Simulation summary

[r2SCAN meta-GGA] Ni solute atom in the Σ9 (114)/[1-10] symmetric tilt GB of face-centred cubic Rh, Rh substitutional site, 0.7 Å off the boundary plane, 1 solute/1.23 nm² (remark: this method missed its lab check): E_seg relative to a substitutional site in bulk Rh (negative if bound) = -0.16 eV
[r2SCAN meta-GGA] Re at the coincidence interface of Rh(111) with Ti-terminated TiN(111), substituting on the most compressed Rh site, one solute atom per 1.00 nm², matched at 16:13 surface cells, rotated by 13.9°, TiN strained by -0.4% and -0.4% (remark: not checked against measurements; an idealized interface, with no sites tried inside the TiN): E_seg relative to a substitutional site in bulk Rh (negative if bound) = 0.25 eV